We ran r²SCAN + a Boltzmann size-effect model on ZrCo2Si2 (I4/mmm) ((100) top surface, current in that plane and perpendicular to [010], single crystal with fully diffuse surfaces) (remark: not checked against measurements; its bulk resistivity comes from a calculation that missed its lab check) and found that its square-wire resistivity at 295 K (5 nm wide) is 20.7 μΩ cm, its square-wire resistivity at 295 K (10 nm wide) is 14.2 μΩ cm and its square-wire resistivity at 295 K (20 nm wide) is 10.7 μΩ cm.
When trigonal intermetallic Pt2Al3 (P-3m1) ((10-10) surface orientation, in-plane transport direction orthogonal to [-12-10], no grain boundaries, purely diffuse surface scattering) is calculated with r²SCAN + a Boltzmann size-effect model (remark: not checked against measurements; its bulk resistivity comes from a calculation that missed its lab check), the square-wire resistivity at 295 K (5 nm wide) is 52.1 μΩ cm, the square-wire resistivity at 295 K (10 nm wide) is 32.7 μΩ cm and the square-wire resistivity at 295 K (20 nm wide) is 21.7 μΩ cm.
When rocksalt tin arsenide ((110) surface orientation, in-plane transport direction orthogonal to [1-10], no grain boundaries, purely diffuse surface scattering) is calculated with r²SCAN + a Boltzmann size-effect model (remark: not checked against measurements; its bulk resistivity comes from a calculation that missed its lab check; the phonons aren't converged), the square-wire resistivity at 295 K (5 nm wide) is 19.7 μΩ cm, the square-wire resistivity at 295 K (10 nm wide) is 14.6 μΩ cm and the square-wire resistivity at 295 K (20 nm wide) is 12.0 μΩ cm.